{"compound": "Zn3Cd3SSe5", "space_group": "P3m1", "method": "HSE12s", "theoretical Eg [eV]": 1.8}
{"compound": "C10H8I2F2N2Pt", "space_group": "P-1, no. 2", "system": "0.5 GPa", "method": "r²SCAN+D3(BJ)", "theoretical Eg [eV]": 2.1}